1. AlIn3N2P2 (P3m1, trigonal): TPSS density of states within about 0.4 eV of the Fermi energy 0.070 states/eV per atom
2. PdRu3Sc4 (P4/mmm, tetragonal), neutral vacant ruthenium site (site 1 of 3), 32-atom host supercell: r2SCAN-L density of states within about 0.4 eV of the Fermi energy 0.578 states/eV per atom
3. Cu2GeSSe2 (Cm, monoclinic): SG4 density of states within about 0.4 eV of the Fermi energy 0.242 states/eV per atom
4. Co2FeSi (Fm-3m, cubic), indium substitutional on cobalt, site fraction 1/16: HSE06 density of states within about 0.4 eV of the Fermi energy 0.155 states/eV per atom, spin polarisation near the Fermi level 36.50 %, cell spin magnetic moment 48.36 μB, highest spin moment of any atom 3.371 μB
5. HfN4NbTi2 (P4mm, tetragonal), arsenic substitutional on nitrogen (next to 1 Hf, 4 Nb and 1 Ti), site fraction 1/16: PBEsol density of states within about 0.4 eV of the Fermi energy 0.384 states/eV per atom
6. Ru3Ta4W (I4/mmm, tetragonal), neutral vacant ruthenium site (14-fold site), 32-atom host supercell: r²SCAN density of states within about 0.4 eV of the Fermi energy 0.692 states/eV per atom
7. O4TiW (I-4m2, tetragonal), fluorine substitutional on oxygen (next to 2 Ti and 1 W), 25% F doping: LDA density of states within about 0.4 eV of the Fermi energy 0.310 states/eV per atom
8. GdGe2Pd2 (Fmmm, orthorhombic): PBEsol density of states within about 0.4 eV of the Fermi energy 0.760 states/eV per atom, spin polarisation near the Fermi level -32.48 %, shear modulus (VRH average) 39.75 GPa, VRH-averaged elastic modulus E 107.6 GPa, highest spin moment of any atom 7.010 μB, ν (Hill average) 0.354
9. Ni2PtSc3 (P4/mmm, tetragonal), zirconium substitutional on scandium (8-fold site), site fraction 1/12: r2SCAN+rVV10 density of states within about 0.4 eV of the Fermi energy 0.637 states/eV per atom
10. C5Si2Ti2W (R3m, rhombohedral): SCAN density of states within about 0.4 eV of the Fermi energy 0.265 states/eV per atom
11. arsenic (Imma, orthorhombic): revTPSS density of states within about 0.4 eV of the Fermi energy 0.111 states/eV per atom
12. C2N2NbZr3 (R-3m, rhombohedral), tantalum substitutional on niobium, site fraction 1/4: r²SCAN density of states within about 0.4 eV of the Fermi energy 0.298 states/eV per atom